DFT results

Cleavage fracture on a (111) plane decorated with Ag_Ir substitutional defects in iridium (Ir) (Fm-3m, no. 225) (3.91 Ag atoms/nm² (1 per 4 primitive surface cells), charge-neutral supercell, cleaved between atomic layers 2.22 Å apart) was studied in PBEsol on rescaled r2SCAN geometries (remark: the same calculation in r2SCAN missed its lab check), where its change in relaxed work of separation per Ag atom (bulk-to-surface segregation energy, negative if embrittling) equals -1.16 eV and its relative change in relaxed work of separation with respect to the pure crystal equals -13.7 %.